Computed values

AlAs; DD-r²SCANH with spin-orbit coupling; calculated E_gap: 2.3 eV; vs experiment: band gap 2.15 eV (300 K)
Li5BiS4 [Immm, orthorhombic]; HSE06 hybrid DFT; calculated E_gap: 2.4 eV
NaSn4S8 [F-43m, cubic]; r²SCAN+rVV10; calculated E_gap: 0.0 eV
Li6MgSn2 [Pnnm, orthorhombic]; r2SCAN meta-GGA; calculated E_gap: 0.0 eV
Bi6ZrO12 [P1]; HSE06 hybrid DFT; calculated E_gap: 2.6 eV
monoclinic ZnAs2; G0W0 with spin-orbit coupling; calculated E_gap: 1.0 eV; vs experiment: band gap 0.92 eV
wurtz-stannite Ag2MnSnS4; r2SCAN meta-GGA; calculated E_gap: 1.0 eV; vs experiment: Ag2MnSnS4 (monoclinic): band gap 2.0 eV
ScSb3Te6 [R-3m]; HSE06 hybrid DFT; calculated E_gap: 1.0 eV